[Boltzmann equation in r2SCAN+U] Cs2Mg2W3O12 (P213), temperature: 300: mean phonon Γ/ω (r2SCAN+U, 300 K) = 8.5 %
[Boltzmann equation in r2SCAN+U] CsTlNi2Cr3O12 (P213), temperature: 300: mean phonon Γ/ω (r2SCAN+U, 300 K) = 7.0 %, fraction of the lattice thermal conductivity from wave-like tunneling at 300 K in r2SCAN with a Hubbard U correction = 83 %
[Boltzmann equation in r2SCAN+U] Ni11O18 (#12), temperature: 300: mean phonon Γ/ω (r2SCAN+U, 300 K) = 0.6 %, wave-like tunneling fraction of the lattice thermal conductivity at 300 K from the Boltzmann transport equation with r2SCAN+U = 2.02 %
[Boltzmann equation in r2SCAN+U] Cu3WO6 (#205), temperature: 300: mean phonon Γ/ω (r2SCAN+U, 300 K) = 5.2 %, wave-like tunneling fraction of the lattice thermal conductivity at 300 K from the Boltzmann transport equation with r2SCAN+U = 28.22 %